Calculated properties

formula & space group & case & theory & result \\
\hline
AlN & P63mc & ordered alloy with Si on 1 of 8 Al sites, wurtzite structure, neutral Al7SiN8 cell of symmetry P3m1 & DFT (PBEsol) & mean lattice constant a (of the host's cell) 3.099 Å; mean lattice constant c (of the host's cell) 5.012 Å \\
GaAs & F-43m & ordered alloy with Mg on 1 of 8 Ga sites, neutral Ga7MgAs8 cell of symmetry F-43m & RPBE & mean lattice constant a (of the host's cell) 5.842 Å \\
gallium nitride & #186 & ordered alloy formed by replacing 1 out of every 2 Ga atoms with Al, hexagonal wurtzite, P3m1-symmetric GaAlN2 cell with no net charge, containing pure Al (0001) atomic layers & DFT (r2SCAN) & mean lattice constant a (of the host's cell) 3.144 Å; mean lattice constant c (of the host's cell) 5.096 Å; volume change per Al atom (from the pure host) -2.0 Å³ \\
silicon & #227 & ordered alloy formed by replacing 1 out of every 16 Si atoms with B, cell formula Si15B, SG F-43m, charge 0 & RPBE & mean lattice constant a (of the host's cell) 5.394 Å \\